First-principles data

* TiNi2Cu (Pmmn): r2SCAN incompressibility 194 GPa
* W2CrAlO8 (P2/c, no. 13): r2SCAN+U incompressibility 231 GPa
* La4AgO7 (C2/m): r2SCAN+rVV10 incompressibility 124 GPa
* Pb6Se5 (C2/m): r2SCAN+rVV10 incompressibility 41 GPa
* Ti2BN (Cmcm): r2SCAN+rVV10 incompressibility 245 GPa
* SnBi2S4 (R-3m, no. 166): r2SCAN incompressibility 26 GPa
* AlAg2Sr2 (Fdd2, no. 43): r2SCAN incompressibility 41 GPa
* CdAlAsSe (Pca21): r2SCAN incompressibility 61 GPa
* BaSiP2 (C2/c): r2SCAN incompressibility 58 GPa
* alpha-Cr2SrO4: r2SCAN incompressibility 134 GPa
* ε-Ag3Sn (Pmmn): r2SCAN incompressibility 90 GPa
* Co2YGeC (Cmcm, no. 63): r2SCAN incompressibility 152 GPa
* MoSi15C16 (I-43m, no. 217): r2SCAN incompressibility 223 GPa
* Ta2PdS6 (C2/m): r2SCAN+rVV10 incompressibility 48 GPa
* Zr5Mg2O12 (P1, no. 1): r2SCAN incompressibility 189 GPa
* Sr16V12O39 (P-1): r2SCAN+U incompressibility 145 GPa